DFT results

r²SCAN gives Os<sub>i</sub> migration in ZrB<sub>2</sub> (P6/mmm, no. 191) an Os magnetic moment at the saddle point of 0 Bohr magnetons, a V<sub>rel</sub> (saddle point) of 31.4 Å³, a d<sub>min</sub>(Os-B) at the TS of 1.82 Å and a d<sub>min</sub>(Os-Zr) at the TS of 2.37 Å.